Simulation summary

Within HSE06 hybrid DFT, Al3In3SbAs5 (Cm) is found to have an atomic volume of 27.1 Å³ per atom.
Within HISS, orthorhombic SrZrO3 (Pnma) (+6.75% shear deformation between [010] and [100]) is found to have a calculated VBM–CBM gap of 5.93 eV.
LiVTe2 (P6_3/mmc) ((0001) biaxial strain, ε_∥ = +2%, ε_⊥ = 0) was studied in DFT-LDA, where its lowest optical phonon frequency at Γ (imaginary shown as negative) equals 36.14 1/cm.
Within DFT (PBEsol), Cs2BrClF4 (P2/m) is found to have a static dielectric constant ε_0 of 6.4.
Cu2NiSiO4 (P2/m) (+1.6% uniaxial strain along [001]) was studied in r2SCAN meta-GGA, where its largest single-site spin moment (m_max) equals 1.636 μ_B, its E_strain equals 2.306 meV atom⁻¹ and its longitudinal stress in uniaxial tension (+) or compression (−) equals 4.687 GPa.
Within HSE06 hybrid DFT, LaPdCu2 (R3m) is found to have an atomic volume of 19.8 Å³ per atom.
Within DFT-LDA, NaScBi2O6 (R3) (+3% biaxial strain in the (0001) plane) (remark: doubtful) is found to have a mean clamped-ion dielectric constant of 7.181 and a mean long-wavelength refractive index of 2.680.
Cu3AuZn4 (P4/mmm) (with the lattice vectors of Pt3AuZn4) was studied in HSE06 hybrid DFT, where its D(E) averaged from about 0.2 eV below to about 0.2 eV above E_F equals 0.245 states/eV per atom.
Within r2SCAN meta-GGA, Ba2CuAu (P6_3/mmc) (uniaxial strain ε = +1.5% along [1-100]) is found to have a strain averaged over the two transverse directions of -0.446 %.
Within HSE06+BSE, GeSiO4 (Cmmm) (under biaxial strain of +1.6% in the (010) plane) is found to have an index of refraction n at a wavelength of 589 nm accounting for electron-hole attraction of 1.959.
Sb2GeO5 (Cmc2_1) was studied in DFT (PBEsol), where its enthalpy of formation equals -1.44 eV/atom.
Within HSE06 hybrid DFT, Ti2Ru3Al (Cmmm) is found to have an enthalpy of formation of -1.01 eV/atom.